Computed values

| compound | space group | case | method | remark | K0 [GPa] |
|---|---|---|---|---|---|
| half-Heusler LuNiSb | F-43m | at 2 GPa | PET-OMAD-S (machine-learned potential) | - | 103 |
| tetragonal Y3Fe2Mg | No. 123 | - | HSE06 | doubtful: it relaxed to a cell whose proportions differ from the given one's by over 8% | 51 |
| TaWB | Cmcm | - | PBEsol | - | 311 |
| tetragonal ZrTiCu2Si4 | No. 99 | - | PET-OMAD-S (machine-learned potential) | - | 130 |
| tetragonal TaNbGe | No. 107 | - | PBEsol | - | 192 |
| triclinic AlPOSe3 | No. 1 | - | MACE-MPA-0+D3(BJ) (machine-learned potential) | - | 26 |
| LuAl | Pm-3m | - | vdW-DF-C09 | - | 74 |
| orthorhombic MoNi5 | No. 65 | - | EAM (force field) | - | 162 |
| VZn3 | Pm-3m | - | PET-OMAD-S (machine-learned potential) | - | 132 |
| monoclinic Pb2HgSeS2 | No. 15 | - | MACE-MPA-0 (machine-learned potential) | - | 24 |
| orthorhombic MgZn4SeTe4 | No. 44 | - | PBEsol | - | 49 |
| triclinic Y2AlInI8 | No. 2 | - | LDA | - | 15 |
| cubic LiNbIrTl | No. 216 | - | PET-MAD-S 1.6+D3(BJ) (machine-learned potential) | - | 170 |
| orthorhombic BaSnF4 | No. 38 | - | PBEsol+D3 | - | 49 |
| cubic SrInF6 | No. 225 | - | PET-MAD-S 1.6 (machine-learned potential) | - | 45 |
| Ge3Si4C7 | R3m | - | HSE06 | - | 217 |